Computed values

Task: estimate the DFT-PBEsol result for trigonal WSiC2 in P3m1 (-1% equibiaxial strain in (0001)).
Answer: density of states within about 0.2 eV of the Fermi level 0.405 states/eV per atom

Task: estimate the DFT-PBEsol result for Pd4GeSi in P-6m2.
Answer: density of states within about 0.2 eV of the Fermi level 0.489 states/eV per atom

Task: estimate the DFT-r2SCAN result for IrPtNiAl3 in P4mm.
Answer: density of states within about 0.2 eV of the Fermi level 0.293 states/eV per atom

Task: estimate the DFT (LDA) result for MnFeGaAs in P21.
Answer: density of states within about 0.2 eV of the Fermi level 0.649 states/eV per atom, spin polarisation near the Fermi level -61.45 % and largest spin moment on one atom 2.052 μB

Task: estimate the DFT-PBEsol result for orthorhombic Pd2GeSi in Pmc21 (+3% equibiaxial strain in (001)).
Answer: density of states within about 0.2 eV of the Fermi level 0.286 states/eV per atom, energy relative to the unstrained cell 19.38 meV/atom and mean in-plane stress, positive in tension 6.511 GPa

Task: estimate the DFT-PBEsol result for Fe3Li3Se4 in Cm (-4.5% biaxial strain in the (001) plane).
Answer: density of states within about 0.2 eV of the Fermi level 0.812 states/eV per atom, spin polarisation near the Fermi level -4.41 %, largest spin moment on one atom 2.676 μB, energy relative to the unstrained cell 18.39 meV/atom and mean in-plane stress, positive in tension -3.604 GPa

Q: What does DFT-PBEsol give for W3GePb5 in Fmm2?
A: The density of states within about 0.2 eV of the Fermi level is 0.678 states/eV per atom.

Q: What does PBE+SOC give for orthorhombic Si3CGe2 in Imm2?
A: The density of states within about 0.2 eV of the Fermi level is 0.081 states/eV per atom.